Simulation summary

Zr5O6S4 in #139 | the Wannier-Mott model (on r2SCAN's masses and permittivity) (remark: by the Wannier-Mott model) | calculated Eb of the optical-gap exciton: 0.05 eV
SrPbSeS in #123 | the Wannier-Mott model (on r2SCAN's masses and permittivity) (remark: by the Wannier-Mott model) | calculated Eb of the optical-gap exciton: 0.01 eV
PbSn2O6 in P42/mnm | the Wannier-Mott model (on r2SCAN's masses and permittivity) (remark: by the Wannier-Mott model) | calculated Eb of the optical-gap exciton: 0.08 eV
ZnSnP2 in #115 | the Wannier-Mott model (on r2SCAN's masses and permittivity) (remark: by the Wannier-Mott model) | calculated Eb of the optical-gap exciton: 0.01 eV
ZnGa2SiP4 in I-42m | the Wannier-Mott model (on r2SCAN's masses and permittivity) (remark: by the Wannier-Mott model) | calculated Eb of the optical-gap exciton: 0.03 eV
tetragonal rutile SnO2 | the Wannier-Mott model (on r2SCAN's masses and permittivity) (remark: by the Wannier-Mott model) | calculated Eb of the optical-gap exciton: 0.16 eV
PbSn3O8 in Cmmm | the Wannier-Mott model (on r2SCAN's masses and permittivity) (remark: by the Wannier-Mott model) | calculated Eb of the optical-gap exciton: 0.09 eV